Computed values

hybrid DFT (HSE06) gives molybdomenite (lead selenite) a calculated least direct gap of 4.17 eV. Measurements on PbSeO3 (P21/m) find a band gap of 3.17 eV.

DFT (r2SCAN) predicts that Zr5C4O in R-3m has a bulk modulus of 219 GPa.

DFT (r2SCAN) gives CsSnBi in P-4m2 a net moment of 0.00 μB per atom.

Boltzmann equation in r²SCAN predicts that Ga3GeCN3 in Pmn21 (temperature: 300) has a mean lattice thermal conductivity at 300 K by the Boltzmann equation in r2SCAN of 125.51 W/(m K), a lattice thermal conductivity in r2SCAN at 300 K in the worst direction of 119.7 W/(m K), a ratio of the best direction's lattice thermal conductivity to the worst's at 300 K by the Boltzmann equation in r2SCAN of 1.10, a mean width of the phonons, as a share of their frequency, at 300 K by the Boltzmann equation in r2SCAN of 0.27 % and a share of the lattice thermal conductivity that is tunnelling between modes at 300 K by the Boltzmann equation in r2SCAN of 0.18 %.

r²SCAN with independent particles and HSE06's gap, where absorption reaches 1 per μm gives W7Te6S8 in P-6 a photon energy at which absorption reaches 1 per μm of 1.35 eV.

r²SCAN, intrinsic part, bands filled at 300 K predicts that CdBiSb in P1 has a spin Hall conductivity in r2SCAN with the spin along its own flow of 453 ħ/e S/cm and a spin Hall conductivity in r2SCAN of 417 ħ/e S/cm.

DFT (r2SCAN) predicts that Sc3O2N in P-3m1 has a volume of 11.1 Å³ per atom.

hybrid DFT (HSE06) predicts that SrMnSbO6 in P312 has a calculated band gap of 0.96 eV.

Boltzmann equation in PET-MAD, on a structure that the potential relaxed and DFT didn't predicts that CsBaVO4 in P212121 (temperature: 300) has a share of the lattice thermal conductivity that is tunnelling between modes at 300 K by the Boltzmann equation in a learned potential of 37.29 %, a share of the heat-carrying phonons' scattering that is by four-phonon collisions at 300 K by the Boltzmann equation in a learned potential of 16.9 %, a free path beyond which half of the heat is carried at 300 K by the Boltzmann equation in a learned potential of 4.0 nm, a lattice thermal conductivity along a at 300 K by the Boltzmann equation in a learned potential of 0.67 W/(m K), a lattice thermal conductivity along b at 300 K by the Boltzmann equation in a learned potential of 0.87 W/(m K) and a lattice thermal conductivity along c at 300 K by the Boltzmann equation in a learned potential of 0.57 W/(m K).

DFT (r2SCAN) predicts that NaInTe2 in R-3m has a bulk modulus of 32 GPa.

hybrid DFT (HSE06) predicts that beta-As2Te3 in R-3m has a calculated band gap of 0.41 eV. Experiment gives As2Te3 (amorphous) an optical gap of 0.83 eV (300 K, liquid quenched).

r²SCAN+rVV10 gives RuAs4 in C2/m a calculated band gap of 0.00 eV.